* atomic N adsorbed on W(110), with half a layer of O in threefold hollows (2×1), adsorbate loading of 0.88 per nm²: rev-vdW-DF2 (remark: not checked against measurements; a bond of the surface opens) adsorption energy (negative if bound) -6.43 eV, adsorption energy (against half a free N2 molecule) -1.27 eV
* CH3CH2I adsorbed on CH2CHCH2-precovered Mo(110) with 2.7 CH2CHCH2 per nm², supercell area of 1.12 nm²: r2SCAN+rVV10//rev-vdW-DF2 (remark: the same calculation in rev-vdW-DF2 missed its lab check on clean surfaces) adsorption energy (negative if bound) -1.20 eV, change in adsorption energy from the clean surface (positive if weaker) 0.36 eV
* H2O adsorbed on (112)-oriented, Si-terminated tetragonal MoSi2 after prior adsorption of 12.1 O atoms/nm², supercell area of 1.24 nm²: RPBE//rev-vdW-DF2 (remark: the same calculation in rev-vdW-DF2 missed its lab check on clean surfaces; the surface itself rearranges; the layer has a lower arrangement that the search missed; may include a further rebuilding of the surface) adsorption energy (negative if bound) -0.80 eV, change in adsorption energy from the clean surface (positive if weaker) -0.66 eV
* WF6 adsorbed on the hydroxylated (10-10) surface of wurtzite ZnO carrying 3.0 terminal OH, 3.0 bridging OH and 3.0 H2O per nm², intact molecule, surface coverage 0.75 nm^-2: rev-vdW-DF2//r2SCAN+rVV10 (remark: not checked against measurements; a bond of the surface opens) adsorption energy (negative if bound) -1.26 eV
* CH3 on Co/Si-terminated CoSi(100): RPBE//rev-vdW-DF2 (remark: the same calculation in rev-vdW-DF2 missed its lab check) adsorption energy (negative if bound) -1.78 eV, formation energy (against CH4(g) and H2(g)) 0.59 eV
* SiH2(NMe2)2 adsorbed on Si(100)-(2×1), with one H on each dimer atom, intact molecule, surface coverage 0.85 nm^-2: rev-vdW-DF2//r2SCAN+rVV10 (remark: not checked against measurements) adsorption energy (negative if bound) -0.48 eV
* AlMe3 adsorbed on dried amorphous SiO2, with strained, exposed Si and 1.4 free OH per nm², intact molecule, surface coverage 0.69 nm^-2: RPA@PBEsol//r2SCAN+rVV10 (remark: not checked against measurements; partly dissociated, with a bond stretched by over 18%; one small patch, and a learned potential made the glass; counts from the monomer, though the vapour can be largely dimers; the surface is metastable, as it has a lower form; at best metastable, as a reacted form is lower in r2SCAN+rVV10) adsorption energy (negative if bound) -1.28 eV
* MoCl5 adsorbed on the fluorinated α-Al2O3(0001) surface with a bridging F density of 15.3 nm⁻², intact molecule, surface coverage 0.73 nm^-2: r2SCAN+rVV10 (remark: not checked against measurements) adsorption energy (negative if bound) -0.42 eV
* SiH2I2/TiSi2(021) adsorption system (C49 phase, Si outermost layer, axes ordered a < c < b): RPBE//rev-vdW-DF2 (remark: the same calculation in rev-vdW-DF2 missed its lab check) adsorption energy (negative if bound) 0.23 eV, formation energy (against HI(g), SiH4(g) and H2(g)) -1.00 eV
* BH2OC(CH3)(CHC(CH3)(O)) adsorbed on Ir(111): RPBE//rev-vdW-DF2 (remark: the same calculation in rev-vdW-DF2 missed its lab check; some starts fell apart, so it may be short-lived) adsorption energy (negative if bound) -0.09 eV, formation energy (against BH3(g), H2O(g), CH4(g) and H2(g)) 4.55 eV
* ZnEt2 adsorbed on bare θ-TaN(0001), ending in Ta, intact molecule, surface coverage 1.12 nm^-2: rev-vdW-DF2 (remark: the same calculation in r2SCAN+rVV10 missed its lab check; the surface is metastable, as it has a lower form; at best metastable, as a reacted form is lower in r2SCAN+rVV10) adsorption energy (negative if bound) -1.98 eV
* SiCl4 adsorbed on Si-terminated CoSi2(111): rev-vdW-DF2 (remark: this method missed its lab check) adsorption energy (negative if bound) -0.40 eV, formation energy (against HCl(g), SiH4(g) and H2(g)) -3.56 eV